DFT results

With GGA-PBEsol, we obtain for a neutral O vacancy (next to 2 Al, 1 Ga and 1 Mg) in MgGaAlO4 [Imma] (28-atom cell) a mean outward shift of the defect site's first shell of neighbours of -0.054 Å and a largest shift of a host atom of 0.393 Å.

With vdW-DF-cx, we obtain for the (10-10) surface of wurtzite AlN [P63mc] (8.1 Å film) an ionization potential of 5.7 eV. When AlN (P63mc) is measured, the ionisation energy is 9.5 eV (air-exposed epitaxial film, unchanged after sputter and anneal, synchrotron ARUPS).

With GGA-PBE, we obtain for ReW3S6Se2 [P3m1] (remark: doubtful: it includes the strain energy of another functional's geometry) a formation energy of -0.6 eV/atom.

With GGA-PBE, we obtain for the (110) surface of rock-salt ZrN [Fm-3m] (8.1 Å film) a work function of 2.9 eV. In the lab, ZrN (Fm-3m) shows a work function of 3.9 eV.